* thermal ALD of HfSi on Si-terminated HfSi(210) (axes b < c < a) from HfBr4, then SiH4, doses: 10 Pa for 2 s then 100 Pa for 10 s, with 5 s purges: a mean-field microkinetic model on rev-vdW-DF2 (worse than guessing on published processes) (remark: this model missed its lab check; some by-products' volatility is assumed; no growth of HfSi; that may be false, as this functional puts deposition too far uphill) net Hf growth per cycle (100 °C) 0.00 atoms/nm², net Si growth per cycle (100 °C) 0.00 atoms/nm², net Hf growth per cycle (200 °C) 0.00 atoms/nm², net Si growth per cycle (200 °C) 0.00 atoms/nm², net Hf growth per cycle (300 °C) 0.00 atoms/nm², net Si growth per cycle (300 °C) 0.00 atoms/nm²